First-principles data

We ran BEEF-vdW on Ba2MgAgAl4 (C2/m) and found that its density of states within about 0.4 eV of the Fermi energy is 0.665 states/eV per atom and its energy of mixing ΔE_mix (reference states: BaAgAl2 and BaMgAl2, both in space group R-3m) is -1.170 meV per atom.
When Cd substituting for Al (next to 6 Ni) in ZrNiCuAl (P-3m1) (1 in 8) is calculated with GGA-PBEsol, the ΔE_sub is 1.54 eV.
We ran GGA-PBEsol on BaW2O6 (C2/m) and found that its volume is 15.0 Å³ per atom.
We ran GGA-PBEsol on HfPdGa2 (100) (Pnma) (film 9.8 angstroms in thickness) and found that its E_surf is 1.98 J m⁻².